{"formula": "ordered Sn0.5Si0.5O2", "sg": "Pc, No. 7", "case": "+3% uniaxial strain parallel to [010]", "xc": "HSE06@PBE", "theoretical smallest direct gap [eV]": 5.163}
{"formula": "BAlAsSb", "sg": "R3m, No. 160", "xc": "GGA-PBEsol", "theoretical smallest direct gap [eV]": 1.144}